ordered W0.5Mo0.5S1.5Se0.5 (Cm), Se_S⁰ defect (site 2 of 3), vs. pure elements, 36 atoms/cell
functional: HSE06+D3(BJ)
remark: doubtful: it includes the strain energy of another functional's geometry
E_f: 0.48 eV

SrPbHf2O6 (Imm2), Vac_O⁰ defect (site 2 of 3), vs. pure elements, 30 atoms/cell
functional: PBEsol
E_f: 5.88 eV

MnPd14Cu (P4/mmm), Cu_Pd⁰ defect (site 1 of 5), vs. pure elements, 32 atoms/cell
functional: r²SCAN+rVV10
E_f: -0.11 eV

Ga5Al2N5P2 (P1), Vac_Al⁰ defect (4-fold site), vs. pure elements, 28 atoms/cell
functional: MS-PBEl
remark: doubtful: it includes the strain energy of another functional's geometry
E_f: 4.34 eV

MgRh2Si (Fm-3m), Vac_Mg⁰ defect, vs. pure elements, 32 atoms/cell
functional: r²SCAN
E_f: 0.71 eV

SrRh6SbAs3 (P-6m2), As_Rh⁰ defect (4-fold site), vs. pure elements, 33 atoms/cell
functional: MS-B86bl
remark: doubtful: it includes the strain energy of another functional's geometry
E_f: 2.31 eV

HfSn4S9Se, neutral S vacancy (site 2 of 9) in a sheet, 30-atom cell, from the pure elements
functional: r²SCAN
E_f: 1.95 eV

Y3PO3 (P-1), O_i⁰ defect, vs. pure elements, 28 atoms/cell
functional: r²SCAN
E_f: -3.07 eV

TaW5Mo4 (P4/mmm), Mo_W⁰ defect (site 3 of 3), vs. pure elements, 40 atoms/cell
functional: TM
remark: doubtful: it includes the strain energy of another functional's geometry
E_f: 0.03 eV

In2GaAl3N6 (Pm), Vac_N⁰ defect (site 2 of 6), vs. pure elements, 24 atoms/cell
functional: PBEsol
E_f: 3.04 eV

Cd2OS (Pnma), neutral Cd vacancy (4-fold site), 32-atom cell, from the pure elements
functional: PBEsol
E_f: 3.59 eV

Ca3MgIn12 (P4/mmm), Ca_i⁰ defect, vs. pure elements, 32 atoms/cell
functional: r²SCAN
E_f: 0.20 eV